DFT results

[PET-MAD-S 1.6+D3(BJ) (machine-learned potential)] InGa2As2Sb [P3m1]: isotropic shear modulus μ (Hill approximation) = 29.63 GPa, polycrystalline Young's modulus (Hill) = 75.44 GPa, single-crystal elastic constant C11 = 93.51 GPa, single-crystal elastic constant C12 = 32.81 GPa, single-crystal elastic constant C13 = 32.07 GPa, single-crystal elastic constant C33 = 120.2 GPa
[SevenNet-0 (machine-learned potential)] CoNi3Ge2Si2 [Pm]: isotropic shear modulus μ (Hill approximation) = 35.11 GPa, polycrystalline Young's modulus (Hill) = 97.55 GPa
[GGA-PBE] SnPtS2Se2 [Imm2, No. 44]: isotropic shear modulus μ (Hill approximation) = 24.06 GPa, polycrystalline Young's modulus (Hill) = 59.62 GPa, ν_H = 0.239
[SevenNet-0 (machine-learned potential)] Hf2NbZr2N5 [C2/m, No. 12]: isotropic shear modulus μ (Hill approximation) = 95.25 GPa, polycrystalline Young's modulus (Hill) = 257.5 GPa, ω_max(Γ) of the simulation cell = 523.9 cm⁻¹, ν_H = 0.352, polycrystalline longitudinal sound velocity = 6.506 km s⁻¹, speed of sound (shear waves, polycrystal) = 3.110 km s⁻¹
[MACE-MPA-0+D3(BJ) (machine-learned potential)] SiGe3C2O4 [C2]: isotropic shear modulus μ (Hill approximation) = 43.43 GPa, polycrystalline Young's modulus (Hill) = 110.9 GPa, ω_max(Γ) of the simulation cell = 730.4 cm⁻¹, ΔH_mix relative to Ge2CO2 (I-4m2) and Si2CO2 (I-4m2) = -11.54 meV per atom, ν_H = 0.277
[PET-OMAD-S+D3(BJ) (machine-learned potential)] Cd5HgS3Se3 [Pm, No. 6]: isotropic shear modulus μ (Hill approximation) = 13.73 GPa, polycrystalline Young's modulus (Hill) = 38.28 GPa, ω_max(Γ) of the simulation cell = 293.3 cm⁻¹, ν_H = 0.394, polycrystalline longitudinal sound velocity = 3.646 km s⁻¹, speed of sound (shear waves, polycrystal) = 1.524 km s⁻¹
[PET-OMat-S (machine-learned potential)] MnFe3Pt5Ni7 [P2, No. 3]: isotropic shear modulus μ (Hill approximation) = 91.42 GPa, polycrystalline Young's modulus (Hill) = 231.6 GPa, ω_max(Γ) of the simulation cell = 259.1 cm⁻¹, ΔH_mix relative to Fe4Pt5Ni7 (Cmm2) and Mn4Pt5Ni7 (Cmm2) = -3.435 meV per atom
[PET-OMat-S+D3(BJ) (machine-learned potential)] ScInGaN3 [P3m1]: isotropic shear modulus μ (Hill approximation) = 96.29 GPa, polycrystalline Young's modulus (Hill) = 247.7 GPa, single-crystal elastic constant C11 = 347.2 GPa, single-crystal elastic constant C12 = 143.7 GPa, single-crystal elastic constant C13 = 98.77 GPa, single-crystal elastic constant C33 = 363.1 GPa